CoSc(BO3)2 [R-3]
functional: r2SCAN meta-GGA
density: 4.14 g/cm³
energy above competing phases: 41 meV/atom
cohesive energy: 6.39 eV/atom